formula & symmetry & system & method & remark & result \\
\hline
ZrTiSiGe & Pmmm & - & r2SCAN meta-GGA & - & longest Ti bond length in the first coordination shell 3.042 Å \\
CdZn4S5 & I-4m2 & - & Stillinger-Weber (force field) & - & elastic tensor component C44 25.31 GPa \\
MgZnSi2N4 & P21 & - & GGA-PBEsol & - & cell parameter a 5.253 Å; lattice parameter b 5.021 Å; unit cell dimension c 6.348 Å; theoretical density 4.005 g/cc; mean nearest-neighbour distance 1.820 Å; lattice parameter β (conventional cell) 90.03 deg \\
Ca4Al2TaNbO12 & I4/mmm & - & r2SCAN+rVV10 & without LO-TO splitting & top zone-centre optical mode 1043 cm-1 \\
WMo3S7Te & P3m1 & - & PBE+D3(BJ) & - & volume 18 Å³ per atom \\
ordered SnS1.5Se0.5 & - & sheet, uniaxially strained by +1.5% along a shortest lattice vector & GGA-PBEsol & - & elastic strain energy 1.709 meV/atom; in-plane uniaxial stress (+ tensile, − compressive) 0.948 N/m \\
hexagonal GaNbC2 & P63mc & - & GGA-PBE & - & θ_D from the mean sound velocity 446.4 K \\
tetragonal Sr2ZrTaO6 & P4/mmm & - & AM05 & - & density of states N(E) averaged over approximately E_F ± 0.2 eV 0.185 states/eV per atom \\